Computed values

We ran r²SCAN+rVV10 on the reaction Al-O-H* + GaMe3 → Al-O-GaMe2* + CH4 (next cycle's ligand exchange; following O-H* + AlMe3 → O-AlMe2* + CH4 and then O-AlMe2* + H2O → O-AlMe(OH)* + CH4 and then O-AlMe(OH)* + H2O → O-Al(OH)2* + CH4; the grafted Al is bonded to one O and one OH of the surface) on α-cristobalite SiO2(101) with 4.9 single silanols per nm² (1.63 nm² cell) (remark: not checked against measurements; the reference surface relaxed to a lower form; the starting fragment isn't quite the equation's) and found that its reactant adsorption energy (negative if bound) is -1.12 eV, its ΔE_rxn (separated reactants → separated products) is -2.02 eV, its reaction energy ΔEr before product desorption, referenced to the separated reactants is -2.23 eV and its desorption energy of the gaseous byproduct is 0.21 eV.
We ran DFT-HSE06 on a titanium dopant on a hafnium site next to a zirconium dopant on a hafnium site in ferroelectric orthorhombic HfO2 (charge +1, spin 1/2, about C1 symmetry, nucleus: Hf with 7 O at 2.09 to 2.23 Å, 2.14 Å from the atom with the most spin) (remark: a lower, rearranged state exists; the electron may be partly the host's own) and found that its N↑ − N↓ in the atom's Voronoi cell is -0.008 electrons, its Np↑ − Np↓ in the atom's PAW sphere is -0.001 electrons and its d contribution to the site's PAW-sphere spin magnetisation is -0.008 electrons.